Simulation summary

## RhTeS2 in R-3m, (11-20) surface, 10.6 Å film
r2SCAN meta-GGA results
specific surface energy: 0.73 J/m^2

## Rh₈Ti(110) surface in I4/mmm, No. 139, film thickness 22.8 Å
N12 results
remark: doubtful: it includes the strain energy of another functional's geometry
specific surface energy: 2.39 J/m^2

## InPd₂Ti(101̄0) surface in P6₃/mmc, No. 194, film thickness 3.8 Å
HSE06 hybrid DFT results
remark: doubtful: it includes the strain energy of another functional's geometry
specific surface energy: 1.75 J/m^2

## Al₂Ti(010) surface in Pmmn, No. 59, film thickness 9.4 Å
DFT-LDA results
remark: doubtful: it includes the strain energy of another functional's geometry
specific surface energy: 1.74 J/m^2

## Sc₃Zr(112̄0) surface in P6̄m2, No. 187, film thickness 6.5 Å
PET-OMAD-S (machine-learned potential) results
specific surface energy: 1.38 J/m^2

## La6Al7 in R-3m, (10-11) surface, 14.9 Å film
SOGGA results
remark: doubtful: it includes the strain energy of another functional's geometry
specific surface energy: 1.21 J/m^2

## Rh5Pt4 in I4/mmm, (001) surface, 3.8 Å film
r2SCAN meta-GGA results
specific surface energy: 2.38 J/m^2

## F₆FrNb(112̄0) surface in R3̄, No. 148, film thickness 4.1 Å
TM results
remark: doubtful: it includes the strain energy of another functional's geometry
specific surface energy: 0.13 J/m^2